1. magnesium oxide, Mg-site Li, charge 0, spin 1/2, about C4v symmetry, nucleus: Mg with 6 O at 2.06 to 2.14 Å, 2.14 Å from the atom with the most spin, mean of 4 alike: DFT-HSE06 (remark: HSE06, which gave the structure, may spread the hole too far; the isotropic part lacks core polarization) ²⁵Mg isotropic hyperfine coupling constant 2.21 MHz, ²⁵Mg axial hyperfine parameter b (A∥ = a + 2b) -0.19 MHz
2. c-boron nitride, defect pair of B-site Mg and B-site Mg, charge 0, spin 1, about C2v symmetry, nucleus: Mg with 4 N at 1.81 to 1.86 Å, part of the defect, 1.86 Å from the atom with the most spin, mean of 2 alike: DD-PBE0 on HSE06 geometries (remark: probably depends on the cell's size; the isotropic part lacks core polarization) ²⁵Mg isotropic hyperfine coupling constant 5.19 MHz, ²⁵Mg axial hyperfine parameter b (A∥ = a + 2b) -0.68 MHz
3. aluminum nitride, defect pair of Al-site Mg and Al-site Zn, charge 0, spin 1, about Cs symmetry, nucleus: Mg with 4 N at 2.00 to 2.06 Å, part of the defect, 2.06 Å from the atom with the most spin: DD-PBE0 on HSE06 geometries (remark: the isotropic part lacks core polarization) ²⁵Mg isotropic hyperfine coupling constant 2.39 MHz, ²⁵Mg axial hyperfine parameter b (A∥ = a + 2b) -0.52 MHz
4. HfZrO4 [Pc], Mg on Hf's site next to Ta on Hf's site, polar orthorhombic phase, Hf and Zr in alternate (001) planes, charge 0, spin 1/2, about C1 symmetry, nucleus: Mg with 6 O at 2.08 to 2.29 Å, part of the defect, 2.1 Å from the atom with the most spin: r²SCAN on HSE06 geometries (remark: the isotropic part lacks core polarization) ²⁵Mg isotropic hyperfine coupling constant 2.68 MHz, ²⁵Mg axial hyperfine parameter b (A∥ = a + 2b) -0.20 MHz